Calculated properties

According to GGA-PBE, LiRuGe (P4/nmm) has a density of 6.01 g/cm3, a cohesive energy (E_coh) of 4.26 eV atom⁻¹ and a DOS(EF) of 0.82 per eV per atom. At the GGA-PBE level, BiRbSr (P4/nmm) shows a density of 4.32 g/cm3, a formation energy with respect to competing phases of -39 meV atom⁻¹ and a cohesive energy (E_coh) of 2.33 eV atom⁻¹. According to r2SCAN+U, CrLiMnO3 (C2) has a density of 4.70 g/cm3 and a formation energy with respect to competing phases of 29 meV atom⁻¹. According to r²SCAN, Lu2AuO2F3 (R-3m) has a density of 9.01 g/cm3, a formation energy with respect to competing phases of 141 meV atom⁻¹ and a cohesive energy (E_coh) of 5.87 eV atom⁻¹. At the r²SCAN level, GaSmZn (P6_3/mmc) shows a density of 7.48 g/cm3, a formation energy with respect to competing phases of 23 meV atom⁻¹ and a DOS(EF) of 0.38 per eV per atom. At the r²SCAN level, Co5Th (P6/mmm) shows a density of 10.32 g/cm3, a cohesive energy (E_coh) of 4.96 eV atom⁻¹ and a DOS(EF) of 0.92 per eV per atom. At the r²SCAN level, CsCl-type europium telluride shows a density of 7.24 g/cm3, a formation energy with respect to competing phases of 274 meV atom⁻¹, a cohesive energy (E_coh) of 3.92 eV atom⁻¹ and a DOS(EF) of 0.19 per eV per atom. Experiment gives EuTe (Fm-3m) a density of 6.48 g/cm³. At the r²SCAN level, Co2Be7Si2 (Pm) shows a density of 4.11 g/cm3, a formation energy with respect to competing phases of 50 meV atom⁻¹, a cohesive energy (E_coh) of 4.27 eV atom⁻¹ and a DOS(EF) of 0.07 per eV per atom.